Relaxed structures from a DFT study of B on Ga's site at the threading edge (a-type) dislocation in GaN (P63mc)

They can include metastable forms and reference structures, such as a clean host or a free molecule. Learned potentials proposed many of the starting structures, and made any amorphous part.

The defect in the dipole's cell (BGa339N340, charge +2, net moment 2 μB), relaxed in r2SCAN:
680
Lattice="27.1054 0 -0.0001 1.511 27.6512 -0.0001 0 0 10.3674" pbc="T T T"
Ga 19.523 1.545 -0.001
Ga 22.86 1.6 0.001
Ga 26.25 1.756 0.002
Ga 2.559 1.936 0.003
Ga 9.434 1.94 0
Ga 6 2.116 0
Ga 4.124 4.729 0.006
Ga 7.87 4.741 0.004
Ga 1.942 7.356 0.003
Ga 10.046 7.395 -0.001
Ga 24.159 9.857 0.003
Ga 27.188 10.052 0.004
Ga 3.004 10.385 0.001
Ga 22.57 12.575 0.004
Ga 25.581 12.773 0.005
Ga 1.436 13.067 0.003
Ga 4.446 13.277 0.002
Ga 7.514 13.295 0
Ga 21.024 15.271 0.003
Ga 24.009 15.473 0.011
Ga 26.973 15.777 0.009
Ga 2.889 15.983 0.006
Ga 5.965 16.063 0.002
Ga 19.63 18.146 0.002
Ga 22.403 18.133 0.005
Ga 25.324 18.488 0.028
Ga 1.267 18.691 0.012
Ga 4.375 18.802 0.005
Ga 7.505 18.82 0
Ga 18.874 21.071 0.021
Ga 23.2 21.143 0.033
Ga 26.511 21.35 0.009
Ga 2.662 21.498 0.005
Ga 5.896 21.563 0.001
Ga 21.04 23.688 0.013
Ga 24.559 23.92 0.017
Ga 27.961 24.111 0.008
Ga 4.205 24.25 0.003
Ga 7.511 24.288 -0.001
Ga 19.352 26.477 -0.001
Ga 22.723 26.488 0.005
Ga 15.953 26.642 0
Ga 26.147 26.669 0.007
Ga 2.45 26.849 0.004
Ga 5.841 26.996 0.001
N 17.976 9.819 1.941
N 21.075 9.787 1.943
N 24.165 9.873 1.947
N 14.906 9.955 1.942
N 11.874 10.139 1.943
N 27.208 10.063 1.947
N 3.033 10.383 1.931
N 8.941 10.418 1.928
N 5.986 10.659 1.907
N 19.522 12.574 1.932
N 22.559 12.61 1.94
N 16.506 12.716 1.933
N 25.569 12.794 1.944
N 13.506 12.911 1.937
N 1.427 13.077 1.942
N 10.531 13.135 1.935
N 4.431 13.302 1.933
N 7.524 13.319 1.931
N 21.007 15.349 1.924
N 18.058 15.464 1.911
N 23.993 15.504 1.941
N 15.079 15.679 1.932
N 26.956 15.796 1.949
N 12.085 15.879 1.936
N 2.874 15.999 1.943
N 9.055 16.034 1.937
N 5.964 16.074 1.94
N 22.402 18.192 1.926
N 19.558 18.331 1.93
N 16.679 18.424 1.917
N 13.68 18.619 1.935
N 4.374 18.807 1.948
N 7.506 18.825 1.944
N 10.619 18.759 1.94
N 15.516 21.288 1.925
N 12.319 21.448 1.943
N 9.115 21.541 1.949
N 19.523 1.518 1.964
N 16.201 1.573 1.963
N 22.857 1.569 1.967
N 12.834 1.728 1.964
N 26.252 1.728 1.967
N 2.565 1.916 1.97
N 9.43 1.922 1.968
N 6.001 2.089 1.977
N 17.884 4.272 1.958
N 21.165 4.261 1.959
N 24.472 4.336 1.962
N 14.593 4.363 1.959
N 0.732 4.499 1.966
N 11.251 4.526 1.963
N 4.172 4.713 1.978
N 7.822 4.726 1.977
N 19.524 7.01 1.951
N 22.733 7.035 1.953
N 16.323 7.071 1.951
N 13.12 7.207 1.953
N 25.956 7.151 1.957
N 2.099 7.364 1.962
N 9.886 7.405 1.96
N 5.212 7.801 1.967
N 6.778 7.809 1.967
N 25.324 18.507 1.963
N 1.265 18.703 1.952
N 18.821 20.892 1.96
N 23.295 21.128 1.971
N 26.558 21.352 1.953
N 2.676 21.491 1.955
N 5.899 21.556 1.953
N 21.039 23.599 1.992
N 17.562 23.785 1.965
N 24.559 23.879 1.98
N 14.147 24.049 1.957
N 27.965 24.086 1.967
N 4.205 24.23 1.963
N 10.813 24.211 1.957
N 7.512 24.273 1.96
N 19.359 26.433 1.971
N 22.714 26.442 1.976
N 15.967 26.597 1.965
N 26.143 26.632 1.97
N 2.45 26.82 1.967
N 12.565 26.807 1.962
N 5.837 26.973 1.967
N 9.187 26.969 1.966
Ga 17.854 0.654 2.591
Ga 21.193 0.661 2.593
Ga 14.489 0.799 2.59
Ga 24.586 0.823 2.595
Ga 0.891 1.005 2.596
Ga 11.096 0.995 2.592
Ga 4.312 1.172 2.593
Ga 7.688 1.17 2.591
Ga 16.224 3.425 2.589
Ga 19.522 3.371 2.59
Ga 22.829 3.419 2.592
Ga 12.894 3.572 2.59
Ga 26.183 3.565 2.594
Ga 2.482 3.752 2.598
Ga 9.508 3.761 2.595
Ga 5.999 3.961 2.598
Ga 17.91 6.117 2.589
Ga 21.134 6.105 2.59
Ga 14.69 6.208 2.588
Ga 24.371 6.177 2.591
Ga 0.525 6.332 2.588
Ga 11.456 6.366 2.584
Ga 3.822 6.53 2.59
Ga 8.172 6.547 2.588
Ga 19.518 8.848 2.59
Ga 16.402 8.913 2.589
Ga 22.646 8.872 2.593
Ga 25.75 8.988 2.596
Ga 13.326 9.053 2.59
Ga 1.693 9.192 2.598
Ga 10.293 9.241 2.593
Ga 4.607 9.562 2.579
Ga 7.377 9.576 2.577
Ga 17.977 11.65 2.588
Ga 21.052 11.614 2.592
Ga 24.118 11.705 2.596
Ga 14.946 11.8 2.586
Ga 27.14 11.908 2.595
Ga 11.944 11.993 2.587
Ga 2.999 12.211 2.593
Ga 8.971 12.247 2.588
Ga 5.983 12.422 2.59
Ga 19.501 14.384 2.588
Ga 22.548 14.424 2.598
Ga 16.501 14.548 2.579
Ga 25.563 14.624 2.599
Ga 13.518 14.759 2.583
Ga 1.425 14.91 2.597
Ga 10.526 14.97 2.587
Ga 4.438 15.111 2.595
Ga 7.503 15.129 2.592
Ga 20.975 17.134 2.593
Ga 18.04 17.262 2.581
Ga 23.973 17.308 2.612
Ga 15.111 17.519 2.582
Ga 26.918 17.63 2.608
Ga 12.106 17.717 2.585
Ga 2.851 17.823 2.598
Ga 5.947 17.898 2.593
Ga 9.047 17.86 2.589
B 19.405 19.665 2.649
Ga 16.955 20.227 2.595
Ga 25.076 20.329 2.609
Ga 13.854 20.45 2.576
Ga 28.223 20.528 2.595
Ga 4.31 20.635 2.591
Ga 10.689 20.59 2.583
Ga 7.505 20.655 2.588
Ga 19.218 22.805 2.602
Ga 22.907 22.937 2.626
Ga 15.766 23.104 2.584
Ga 26.333 23.17 2.603
Ga 2.573 23.32 2.594
Ga 12.434 23.278 2.584
Ga 5.871 23.39 2.59
Ga 9.147 23.374 2.587
Ga 21.032 25.522 2.598
Ga 17.626 25.658 2.586
Ga 24.477 25.725 2.597
Ga 14.215 25.885 2.588
Ga 27.895 25.919 2.596
Ga 4.175 26.069 2.593
Ga 7.512 26.114 2.59
Ga 10.843 26.051 2.588
Ga 22.227 19.838 2.847
N 19.573 19.712 4.04
N 17.912 6.121 4.542
N 21.13 6.111 4.544
N 14.706 6.209 4.541
N 24.354 6.184 4.544
N 0.463 6.327 4.541
N 11.519 6.356 4.538
N 3.627 6.505 4.535
N 8.369 6.521 4.533
N 19.516 8.841 4.535
N 16.401 8.901 4.533
N 22.644 8.865 4.537
N 13.333 9.034 4.533
N 25.744 8.973 4.537
N 1.675 9.169 4.537
N 10.316 9.217 4.534
N 4.559 9.56 4.505
N 7.428 9.575 4.504
N 17.966 11.63 4.526
N 21.054 11.598 4.53
N 24.135 11.681 4.534
N 14.931 11.773 4.527
N 27.159 11.881 4.536
N 11.933 11.969 4.531
N 3.006 12.197 4.526
N 8.968 12.233 4.522
N 5.985 12.394 4.512
N 19.497 14.355 4.517
N 22.578 14.385 4.528
N 16.479 14.511 4.517
N 25.592 14.593 4.536
N 13.505 14.736 4.528
N 1.442 14.892 4.536
N 10.514 14.953 4.528
N 4.448 15.092 4.529
N 7.496 15.11 4.527
N 21.044 17.046 4.493
N 18.032 17.201 4.498
N 24.014 17.271 4.535
N 15.116 17.504 4.525
N 26.933 17.614 4.548
N 12.102 17.702 4.531
N 2.86 17.811 4.54
N 9.042 17.848 4.533
N 5.948 17.889 4.536
N 16.938 20.261 4.538
N 1.137 20.531 4.55
N 13.841 20.451 4.534
N 4.315 20.639 4.545
N 10.683 20.59 4.539
N 7.503 20.657 4.542
N 12.432 23.297 4.548
N 9.145 23.391 4.549
N 17.853 0.675 4.559
N 21.198 0.686 4.56
N 14.481 0.835 4.553
N 24.591 0.86 4.558
N 0.895 1.044 4.559
N 11.089 1.031 4.556
N 4.318 1.214 4.564
N 7.68 1.209 4.562
N 16.222 3.442 4.551
N 19.522 3.387 4.552
N 22.83 3.44 4.553
N 12.893 3.595 4.551
N 26.182 3.591 4.554
N 2.481 3.782 4.564
N 9.509 3.788 4.561
N 5.999 4.033 4.578
N 25.116 20.339 4.555
N 19.2 22.894 4.557
N 22.918 22.964 4.59
N 15.765 23.135 4.552
N 26.334 23.195 4.569
N 2.573 23.343 4.557
N 5.87 23.408 4.552
N 21.04 25.542 4.573
N 17.613 25.712 4.553
N 24.484 25.767 4.563
N 14.209 25.922 4.552
N 27.898 25.958 4.56
N 4.179 26.103 4.558
N 7.511 26.141 4.555
N 10.837 26.082 4.554
N 22.214 19.882 4.665
Ga 18.704 21.062 5.049
Ga 19.605 18.118 5.068
Ga 19.523 1.543 5.182
Ga 16.197 1.599 5.181
Ga 22.861 1.6 5.184
Ga 12.831 1.758 5.18
Ga 26.252 1.76 5.185
Ga 2.562 1.941 5.185
Ga 9.432 1.944 5.182
Ga 6.001 2.115 5.184
Ga 17.885 4.285 5.179
Ga 21.162 4.277 5.18
Ga 14.599 4.376 5.178
Ga 24.464 4.353 5.181
Ga 0.711 4.508 5.182
Ga 11.271 4.532 5.179
Ga 4.133 4.719 5.194
Ga 7.862 4.731 5.193
Ga 19.522 7.011 5.179
Ga 22.719 7.036 5.18
Ga 16.334 7.07 5.177
Ga 25.911 7.149 5.18
Ga 13.166 7.202 5.175
Ga 1.943 7.353 5.183
Ga 10.047 7.394 5.179
Ga 4.796 7.808 5.173
Ga 7.197 7.822 5.172
Ga 17.972 9.804 5.179
Ga 21.072 9.773 5.182
Ga 14.907 9.937 5.178
Ga 24.162 9.855 5.185
Ga 27.193 10.048 5.187
Ga 11.894 10.125 5.181
Ga 3.002 10.394 5.186
Ga 8.977 10.429 5.182
Ga 5.989 10.627 5.183
Ga 19.515 12.544 5.179
Ga 22.573 12.573 5.186
Ga 16.488 12.683 5.175
Ga 25.587 12.765 5.188
Ga 13.496 12.889 5.176
Ga 1.438 13.065 5.186
Ga 10.525 13.125 5.179
Ga 4.445 13.286 5.187
Ga 7.516 13.304 5.184
Ga 21.027 15.277 5.179
Ga 18.031 15.404 5.175
Ga 24.025 15.462 5.192
Ga 15.066 15.655 5.171
Ga 26.978 15.774 5.19
Ga 12.073 15.861 5.178
Ga 2.891 15.984 5.189
Ga 9.045 16.021 5.183
Ga 5.966 16.066 5.185
Ga 22.449 18.121 5.215
Ga 16.694 18.411 5.163
Ga 25.345 18.496 5.192
Ga 13.677 18.606 5.175
Ga 1.282 18.694 5.193
Ga 10.614 18.75 5.181
Ga 4.381 18.804 5.188
Ga 7.505 18.821 5.184
Ga 23.424 21.158 5.214
Ga 15.475 21.305 5.182
Ga 26.604 21.365 5.196
Ga 2.694 21.504 5.189
Ga 9.11 21.548 5.181
Ga 12.304 21.454 5.178
Ga 5.903 21.566 5.185
Ga 21.058 23.657 5.2
Ga 17.527 23.873 5.18
Ga 24.578 23.938 5.199
Ga 14.133 24.086 5.179
Ga 27.976 24.125 5.192
Ga 10.806 24.233 5.18
Ga 4.211 24.256 5.186
Ga 7.511 24.292 5.183
Ga 19.353 26.469 5.182
Ga 22.725 26.484 5.186
Ga 15.951 26.646 5.18
Ga 26.153 26.677 5.189
Ga 12.557 26.84 5.182
Ga 2.455 26.856 5.188
Ga 5.842 26.999 5.184
Ga 9.181 26.994 5.182
N 19.598 18.119 7.008
N 18.648 21.117 7.025
N 19.524 1.523 7.148
N 16.2 1.577 7.147
N 22.858 1.571 7.15
N 12.829 1.736 7.146
N 26.254 1.73 7.15
N 9.429 1.923 7.15
N 17.884 4.273 7.141
N 21.165 4.262 7.142
N 24.473 4.336 7.145
N 14.592 4.364 7.142
N 11.249 4.529 7.148
N 19.524 7.008 7.134
N 22.734 7.032 7.136
N 16.323 7.071 7.134
N 25.958 7.149 7.139
N 13.119 7.208 7.136
N 2.1 7.365 7.136
N 9.887 7.408 7.134
N 5.207 7.799 7.12
N 6.785 7.807 7.119
N 17.975 9.815 7.124
N 21.076 9.782 7.126
N 24.169 9.864 7.129
N 14.904 9.953 7.125
N 11.874 10.14 7.125
N 27.211 10.059 7.13
N 3.034 10.382 7.112
N 8.941 10.418 7.109
N 5.987 10.655 7.096
N 19.522 12.56 7.115
N 22.569 12.589 7.122
N 16.502 12.708 7.117
N 25.577 12.782 7.128
N 13.506 12.913 7.121
N 1.43 13.074 7.125
N 10.531 13.135 7.118
N 4.434 13.3 7.117
N 7.524 13.318 7.115
N 21.03 15.294 7.104
N 18.05 15.437 7.11
N 24.014 15.48 7.128
N 15.082 15.683 7.115
N 26.965 15.792 7.133
N 12.086 15.879 7.12
N 2.88 15.997 7.127
N 9.056 16.034 7.121
N 5.966 16.073 7.124
N 22.466 18.102 7.134
N 16.698 18.439 7.108
N 25.35 18.51 7.14
N 13.684 18.622 7.119
N 1.281 18.705 7.135
N 4.381 18.807 7.132
N 7.509 18.825 7.128
N 10.621 18.759 7.125
N 15.49 21.303 7.137
N 12.313 21.449 7.132
N 2.69 21.493 7.143
N 9.115 21.541 7.135
N 5.904 21.557 7.138
N 17.528 23.855 7.15
N 14.138 24.06 7.14
N 4.208 24.232 7.147
N 10.811 24.213 7.141
N 7.512 24.274 7.144
N 15.954 26.619 7.147
N 12.561 26.812 7.145
N 9.186 26.971 7.15
N 2.566 1.916 7.152
N 6.001 2.091 7.16
N 0.733 4.5 7.15
N 4.173 4.71 7.163
N 7.821 4.724 7.162
N 23.473 21.186 7.163
N 26.599 21.357 7.154
N 21.041 23.614 7.176
N 24.573 23.903 7.165
N 27.971 24.093 7.152
N 19.358 26.443 7.154
N 22.718 26.45 7.158
N 26.148 26.64 7.154
N 2.452 26.822 7.151
N 5.838 26.974 7.151
Ga 18.061 17.255 7.738
Ga 19.853 19.863 7.682
Ga 22.26 19.887 7.711
Ga 16.982 20.264 7.74
Ga 17.856 0.661 7.774
Ga 21.195 0.666 7.776
Ga 14.483 0.812 7.774
Ga 24.588 0.827 7.779
Ga 0.892 1.006 7.781
Ga 11.094 0.998 7.776
Ga 4.312 1.173 7.778
Ga 7.687 1.17 7.776
Ga 16.224 3.428 7.773
Ga 19.522 3.374 7.774
Ga 22.83 3.42 7.776
Ga 12.893 3.576 7.775
Ga 26.183 3.566 7.779
Ga 2.479 3.747 7.787
Ga 9.511 3.758 7.784
Ga 5.999 3.959 7.792
Ga 17.91 6.117 7.772
Ga 21.134 6.104 7.774
Ga 14.69 6.209 7.772
Ga 24.371 6.176 7.775
Ga 0.523 6.332 7.779
Ga 11.458 6.367 7.775
Ga 3.796 6.514 7.792
Ga 8.199 6.532 7.79
Ga 19.518 8.846 7.774
Ga 16.401 8.912 7.773
Ga 22.647 8.869 7.777
Ga 25.753 8.984 7.781
Ga 13.325 9.053 7.775
Ga 1.694 9.192 7.787
Ga 10.295 9.244 7.782
Ga 4.604 9.576 7.793
Ga 7.383 9.591 7.791
Ga 17.975 11.644 7.771
Ga 21.054 11.607 7.775
Ga 24.126 11.694 7.78
Ga 14.944 11.797 7.77
Ga 27.146 11.902 7.781
Ga 11.945 11.995 7.772
Ga 3.001 12.211 7.781
Ga 8.973 12.248 7.777
Ga 5.985 12.423 7.783
Ga 19.505 14.368 7.769
Ga 22.569 14.398 7.78
Ga 16.495 14.539 7.765
Ga 25.58 14.61 7.783
Ga 13.52 14.762 7.766
Ga 1.432 14.908 7.78
Ga 10.527 14.971 7.771
Ga 4.442 15.109 7.78
Ga 7.505 15.128 7.777
Ga 21.014 17.066 7.768
Ga 24.026 17.283 7.798
Ga 15.125 17.528 7.759
Ga 26.937 17.629 7.783
Ga 12.111 17.718 7.768
Ga 2.861 17.821 7.782
Ga 5.951 17.897 7.777
Ga 9.05 17.86 7.773
Ga 25.121 20.327 7.808
Ga 1.137 20.528 7.786
Ga 13.85 20.451 7.768
Ga 4.317 20.635 7.778
Ga 10.688 20.59 7.77
Ga 7.507 20.654 7.773
Ga 19.173 22.89 7.757
Ga 22.926 22.952 7.799
Ga 15.759 23.123 7.766
Ga 26.338 23.175 7.782
Ga 2.576 23.322 7.778
Ga 12.432 23.28 7.768
Ga 5.872 23.39 7.775
Ga 9.147 23.375 7.771
Ga 21.037 25.535 7.774
Ga 17.61 25.698 7.774
Ga 24.483 25.738 7.783
Ga 14.211 25.893 7.772
Ga 27.896 25.923 7.781
Ga 4.175 26.07 7.778
Ga 7.512 26.115 7.775
Ga 10.842 26.052 7.773
N 20.259 19.87 9.629
N 17.852 0.68 9.742
N 21.198 0.688 9.744
N 14.481 0.833 9.739
N 24.588 0.854 9.743
N 0.892 1.037 9.744
N 11.092 1.024 9.74
N 4.317 1.21 9.748
N 7.681 1.206 9.747
N 16.222 3.443 9.735
N 19.522 3.388 9.736
N 22.83 3.44 9.737
N 12.895 3.593 9.736
N 26.179 3.588 9.739
N 2.474 3.772 9.749
N 9.516 3.779 9.747
N 17.913 6.122 9.726
N 21.129 6.112 9.727
N 14.711 6.21 9.725
N 24.35 6.184 9.728
N 0.451 6.329 9.728
N 11.532 6.359 9.725
N 3.568 6.496 9.714
N 8.429 6.512 9.712
N 19.516 8.843 9.719
N 16.403 8.903 9.717
N 22.642 8.866 9.721
N 13.34 9.037 9.717
N 25.739 8.975 9.722
N 1.661 9.171 9.722
N 10.328 9.218 9.718
N 4.538 9.542 9.696
N 7.449 9.555 9.695
N 17.967 11.633 9.71
N 21.053 11.6 9.714
N 24.132 11.684 9.719
N 14.938 11.782 9.712
N 27.152 11.888 9.721
N 11.938 11.973 9.715
N 2.999 12.198 9.712
N 8.974 12.233 9.708
N 5.984 12.378 9.701
N 19.498 14.356 9.699
N 22.574 14.388 9.713
N 16.494 14.533 9.704
N 25.579 14.608 9.722
N 13.513 14.743 9.711
N 1.436 14.896 9.72
N 10.518 14.955 9.712
N 4.446 15.089 9.714
N 7.495 15.106 9.712
N 21.011 17.044 9.699
N 18.099 17.268 9.679
N 23.975 17.304 9.729
N 15.145 17.514 9.704
N 26.909 17.621 9.729
N 12.117 17.705 9.715
N 2.85 17.812 9.725
N 9.046 17.848 9.718
N 5.945 17.889 9.721
N 21.825 19.885 9.666
N 17.155 20.252 9.708
N 13.907 20.446 9.726
N 28.18 20.527 9.742
N 4.296 20.638 9.733
N 10.704 20.589 9.725
N 7.504 20.657 9.728
N 19.217 22.888 9.749
N 15.787 23.125 9.733
N 26.307 23.18 9.749
N 2.562 23.337 9.741
N 12.443 23.291 9.732
N 5.867 23.405 9.736
N 9.148 23.388 9.733
N 17.617 25.71 9.745
N 14.215 25.912 9.737
N 27.89 25.947 9.745
N 4.176 26.097 9.743
N 7.511 26.137 9.739
N 10.839 26.077 9.739
N 5.999 4.029 9.764
N 24.928 20.316 9.764
N 22.868 22.956 9.768
N 21.037 25.559 9.753
N 24.474 25.754 9.751
Ga 4.88 7.722 10.284
Ga 7.113 7.734 10.283
Ga 18.051 15.433 10.344
Ga 16.721 18.418 10.346
Ga 15.576 21.286 10.342
Ga 16.196 1.601 10.365
Ga 12.831 1.756 10.365
Ga 17.885 4.286 10.363
Ga 21.162 4.277 10.364
Ga 14.6 4.377 10.361
Ga 24.463 4.354 10.365
Ga 0.709 4.51 10.364
Ga 11.273 4.535 10.361
Ga 19.522 7.012 10.363
Ga 22.718 7.037 10.364
Ga 16.336 7.071 10.361
Ga 25.907 7.15 10.365
Ga 13.171 7.205 10.359
Ga 17.973 9.806 10.363
Ga 21.071 9.775 10.366
Ga 14.912 9.942 10.362
Ga 11.898 10.127 10.364
Ga 8.973 10.419 10.365
Ga 5.988 10.588 10.356
Ga 19.514 12.546 10.364
Ga 16.495 12.695 10.359
Ga 13.499 12.894 10.36
Ga 10.527 13.125 10.364
Ga 15.073 15.662 10.357
Ga 12.077 15.863 10.362
Ga 9.045 16.019 10.366
Ga 13.696 18.603 10.361
Ga 10.622 18.748 10.365
Ga 12.338 21.448 10.36
Ga 9.119 21.545 10.365
Ga 17.539 23.865 10.365
Ga 14.145 24.073 10.364
Ga 10.811 24.227 10.364
Ga 12.56 26.833 10.366
Ga 9.182 26.99 10.366
